First-principles data

r2SCAN predicts that V-doped ZnO (P63mc, 1.39% of Zn sites substituted, 5.9×10²⁰ cm⁻³) (periodic dopants in charge state q = 0, undoped lattice parameters from r2SCAN) (remark: the same calculation in HSE06 missed its lab check) has a SOC-induced change in the optical effective mass (undoped host, rigid-band approximation, same electron concentration) of 0.0 %.